Compound	Symmetry	Theory	ρ [g cm⁻³]	Nearest-neighbor distance averaged over all atoms [Å]	Unit-cell parameter a [Å]	c-axis lattice parameter [Å]	⟨d⟩ from the Ir site to its 12 NNs [Å]
IrMo	R-3m, #166	PBEsol	16.39	2.731	2.731	13.56	2.743